Computed values

The reaction O-H* + MgCp2 → O-Mg(C5H5)* + CpH (first ligand exchange) on (1̄11) surface of monoclinic HfO₂, hydroxylated with 2.3 terminal and 2.3 bridging OH per nm² (cell area 1.31 nm²) was studied in r2SCAN+rVV10 (remark: other bonds change too), where its saddle-point distance R(H···C) of the bond formed in the reaction equals 1.42 Å, its saddle-point distance R(Mg···O) of the bond formed in the reaction equals 1.91 Å, its TS bond length of the scissile O-H bond equals 1.26 Å, its Mg-C distance at the transition state (a bond that the reaction breaks, shortest of 5) equals 2.49 Å, its Mg-C distance at the transition state (a bond that the reaction breaks, longest of 5) equals 3.33 Å and its transition-state ν_imag (lower bound) equals 983 1/cm.

Within r2SCAN+rVV10, the reaction PH3(g) + CH3* → PH2* + CH4(g) (exchange with a surface group; the molecule's H atom bonds to the surface group's C atom, and the rest of the molecule stays on the surface) at a surface Ga atom on (110) surface of GaP, otherwise clean (H on an adjacent P atom, 1.25 nm² surface cell) is found to have a saddle-point distance R(H···C) of the bond formed in the reaction of 1.40 Å, a TS bond length of the scissile P-H bond of 1.78 Å, a TS bond length of the scissile Ga-C bond of 2.17 Å and a transition-state ν_imag (lower bound) of 1189 1/cm.

The reaction NH3(g) + C2H5* → NH2* + C2H6(g) (exchange with a surface group; the molecule's H atom bonds to the surface group's C atom, and the rest of the molecule stays on the surface) at a surface In atom on otherwise clean InN(11-20) (a neighbouring N bears H, 1.40 nm² cell) was studied in r2SCAN+rVV10, where its R(H-C) in the transition-state geometry, new bond equals 1.30 Å, its TS bond length of the N–H bond that is cleaved equals 1.47 Å, its TS bond length of the In–C bond that is cleaved equals 2.42 Å and its lower bound on the magnitude of the imaginary frequency at the transition state equals 943 1/cm.

The reaction O-Mn(C5H5)* + H2O → O-Mn(OH)* + CpH (co-reactant's ligand exchange; following O-H* + MnCp2 → O-Mn(C5H5)* + CpH; the grafted Mn is bonded to one O and one OH of the surface) on hydroxylated (101) surface of α-cristobalite SiO₂, 4.9 OH nm⁻², all single silanols (1.63 nm² supercell) was studied in r2SCAN+rVV10 (remark: the reference surface isn't in its lowest form; the reference surface relaxed to a lower form), where its R(H-C) in the transition-state geometry, new bond equals 1.34 Å, its R(Mn-O) in the transition-state geometry, new bond equals 2.05 Å, its TS bond length of the O–H bond that is cleaved equals 1.33 Å, its TS bond length r(Mn–C), shortest of 5 bonds broken in the reaction equals 2.38 Å, its TS bond length r(Mn–C), longest of 5 bonds broken in the reaction equals 3.08 Å and its lower bound on the magnitude of the imaginary frequency at the transition state equals 939 1/cm.